First-principles data

Crystal & Symmetry & Method & Remark & Result \\
\hline
tetragonal rubidium thallium iron oxide (Rb2TlFeO4) & I-4 & DFT (r2SCAN) & not the ground state & elastic constant C33 43.25 GPa; elastic constant C44 22.24 GPa; largest spin moment on one atom 3.933 μB; Poisson's ratio (Hill average) 0.390; longitudinal speed of sound in a polycrystal 3.421 km/s; transverse speed of sound in a polycrystal 1.452 km/s \\
tetragonal MgPd4Zn3 intermetallic & P4/mmm & DFT (PBEsol) & - & elastic constant C33 173.9 GPa; elastic constant C44 88.91 GPa; Poisson's ratio (Hill average) 0.319 \\
tetragonal WRh3 intermetallic & I4/mmm & DFT (PBEsol) & - & elastic constant C33 481.7 GPa; elastic constant C44 209.7 GPa; Poisson's ratio (Hill average) 0.272; longitudinal speed of sound in a polycrystal 6.088 km/s; transverse speed of sound in a polycrystal 3.409 km/s; elastic Debye temperature 469.7 K \\
tetragonal yttrium ruthenium antimonide (YRuSb2) & P4/nmm & DFT (PBEsol) & - & elastic constant C33 128.5 GPa; elastic constant C44 48.11 GPa; Poisson's ratio (Hill average) 0.266; longitudinal speed of sound in a polycrystal 4.392 km/s; transverse speed of sound in a polycrystal 2.480 km/s; elastic Debye temperature 292.1 K \\
tetragonal Mg4HgSeTe4 & I-4 & DFT (PBEsol) & - & elastic constant C33 49.25 GPa; elastic constant C44 17.86 GPa; highest zone-centre vibration of the computed cell 280.6 cm⁻¹; Poisson's ratio (Hill average) 0.355; longitudinal speed of sound in a polycrystal 3.490 km/s; transverse speed of sound in a polycrystal 1.653 km/s \\
tetragonal iridium palladium nickel silicide (IrPdNi2Si2) & P4mm & DFT (r2SCAN) & - & elastic constant C33 398.0 GPa; elastic constant C44 90.68 GPa; Poisson's ratio (Hill average) 0.349; longitudinal speed of sound in a polycrystal 5.660 km/s; transverse speed of sound in a polycrystal 2.723 km/s; elastic Debye temperature 394.4 K \\
trigonal titanium tantalum tungsten nitride (TiTa2WN4) & P3m1 & hybrid DFT (HSE06) & - & elastic constant C33 838.1 GPa; elastic constant C44 236.6 GPa; Poisson's ratio (Hill average) 0.205 \\
tetragonal Hf5MoRu4 intermetallic & P4/mmm & DFT (PBEsol) & - & elastic constant C33 362.3 GPa; elastic constant C44 82.60 GPa; Poisson's ratio (Hill average) 0.298; longitudinal speed of sound in a polycrystal 4.895 km/s; transverse speed of sound in a polycrystal 2.624 km/s; elastic Debye temperature 341.0 K \\
tetragonal MoRh4Pt4 intermetallic & I4/mmm & DFT (PBEsol) & - & elastic constant C33 435.6 GPa; elastic constant C44 182.1 GPa; Poisson's ratio (Hill average) 0.286; longitudinal speed of sound in a polycrystal 5.449 km/s; transverse speed of sound in a polycrystal 2.981 km/s; elastic Debye temperature 407.9 K \\
tetragonal cesium thallium selenide (CsTlSe2) & I4/mcm & DFT (PBEsol) & - & elastic constant C33 61.89 GPa; elastic constant C44 8.04 GPa; highest zone-centre vibration of the computed cell 188.7 cm⁻¹; Poisson's ratio (Hill average) 0.278; longitudinal speed of sound in a polycrystal 2.293 km/s; transverse speed of sound in a polycrystal 1.271 km/s \\
hexagonal magnesium iridium palladium germanide (Mg4IrPdGe2) & P-6m2 & HSE03 & - & elastic constant C33 147.8 GPa; elastic constant C44 54.31 GPa; Poisson's ratio (Hill average) 0.249 \\
hexagonal Zr3CoNi2Al3 intermetallic & P-62m & DFT (PBEsol) & - & elastic constant C33 164.9 GPa; elastic constant C44 89.66 GPa; Poisson's ratio (Hill average) 0.341; longitudinal speed of sound in a polycrystal 5.913 km/s; transverse speed of sound in a polycrystal 2.905 km/s; elastic Debye temperature 389.6 K \\
Hf6VSb2 & P-62m & DFT (PBEsol) & - & elastic constant C33 160.0 GPa; elastic constant C44 83.45 GPa; highest zone-centre vibration of the computed cell 291.5 cm⁻¹; Poisson's ratio (Hill average) 0.335; longitudinal speed of sound in a polycrystal 3.857 km/s; transverse speed of sound in a polycrystal 1.922 km/s \\
Ag3SiTe4 & I-42m & DFT (PBEsol) & - & elastic constant C33 62.14 GPa; elastic constant C44 15.82 GPa; Poisson's ratio (Hill average) 0.403; longitudinal speed of sound in a polycrystal 3.296 km/s; transverse speed of sound in a polycrystal 1.328 km/s; elastic Debye temperature 145.0 K \\
tetragonal titanium telluride (TiTe4) & P4/mcc & DFT (PBEsol) & - & elastic constant C33 43.02 GPa; elastic constant C44 17.52 GPa; Poisson's ratio (Hill average) 0.241; longitudinal speed of sound in a polycrystal 3.155 km/s; transverse speed of sound in a polycrystal 1.844 km/s; elastic Debye temperature 201.2 K \\
tetragonal RuSn2 intermetallic & I4/mcm & HISS & - & elastic constant C33 252.4 GPa; elastic constant C44 78.26 GPa; Poisson's ratio (Hill average) 0.275; longitudinal speed of sound in a polycrystal 5.094 km/s; transverse speed of sound in a polycrystal 2.836 km/s; elastic Debye temperature 352.5 K \\